First-principles data

Within DFT-r2SCAN, BeCd₂ZnTe₄ (No. 160) is found to have a me* of 0.13 m_0.

Cs₂AgPBr₆ (No. 225) was studied in AM05, where its me* equals 0.23 m_0.

Ga4BP5 (R3m) was studied in MS1, where its me* equals 0.27 m_0.

La₂LuScO₆ (No. 187) was studied in DFT-PBEsol, where its me* equals 0.51 m_0.

Ag₂GeSiSe₄ (No. 42) was studied in rMS-RPBEl, where its me* equals 0.33 m_0.

Within BEEF-vdW, Lu2BiSbO8 (C2) is found to have a me* of 0.33 m_0.

Within DFT-r2SCAN, SrSnSO₆ (No. 149) is found to have a me* of 0.44 m_0.

Within DFT-PBEsol, HgIn₂PbBr₄ (No. 12) is found to have a me* of 0.30 m_0.